DFT results

rSCAN gives Cu5 Y1 (F-43m) a density of electronic states g(E) within roughly 0.2 eV on either side of the Fermi level of 0.560 states/eV per atom.
RS-DDH gives Br1 C3 N1 (P21/m) a computed bandgap of 6.2 eV.
rMS-RPBEl predicts that LiPdP (F-43m) has a ΔEf of -0.5 eV atom⁻¹.
HSE06+D3 predicts that Au1 P1 S2 (Pm) (+1% biaxial strain in the (100) plane) (remark: without LO-TO splitting) has a highest phonon wavenumber at q = 0 (without LO–TO splitting) of 605 cm⁻¹.